Calculated properties

- initially bare 4H-SiC(11-20), after adsorbing 1.9 I per nm², 1.07 nm² cell: r²SCAN+rVV10 mean Bader charge of added I bonded to 1 Si -0.59 e, mean I-Si bond length for added I bonded to 1 Si 2.480 Å
- bare Mo(211) following sulfur adsorption, 1.0 × 10¹⁴ cm⁻² S added, 0.97 nm² surface cell: r²SCAN+rVV10 (remark: r2SCAN+rVV10's magnetism here may be an artefact) mean Bader charge of added S bonded to 4 Mo -0.98 e, mean S-Mo bond length for added S bonded to 4 Mo 2.527 Å
- surface formed by adsorbing 0.9 S per nm² on clean NiSi(010) (Miller indices in the Pnma cell whose shortest axis is b), 1.13 nm² surface cell: r²SCAN+rVV10 (remark: a rebuilt layer, which a real surface needn't reach; the starting surface has a lower form) mean QTAIM charge of added S bound to 1 Ni and 2 Si -1.16 e, mean S-Ni bond length for added S bonded to 1 Ni and 2 Si 2.352 Å, average S–Si bond distance of added S atoms bonded to 1 Ni and 2 Si 2.228 Å
- SrTiO3(001) (tetragonal, TiO2-terminated), bare before adsorption of 2.5 HCl per nm², 1.21 nm² surface cell: r²SCAN+rVV10 mean Bader charge of added Cl bonded to 1 Ti -0.59 e, mean Cl-Ti bond length for added Cl bonded to 1 Ti 2.253 Å
- diamond(100)-(2×1), with one H on each dimer atom, after adsorbing 2.0 O per nm², 1.01 nm² cell: r²SCAN+rVV10 (remark: a rebuilt layer, which a real surface needn't reach) mean Bader charge of added O bonded to 2 C -1.11 e, mean O-C bond length for added O bonded to 2 C 1.427 Å